ScHfPt4Si2 (space group Amm2), neutral point defect Hf_Pt (site 2 of 2), 32-atom host supercell, chemical potentials taken from the elemental phases by r²SCAN -> E_f 1.9 eV
Hf2Zr2Al3 (space group Cmmm), neutral point defect V_Al, 28-atom host supercell, chemical potentials taken from the elemental phases by HSE06 (remark: doubtful: it includes the strain energy of another functional's geometry) -> E_f 3.2 eV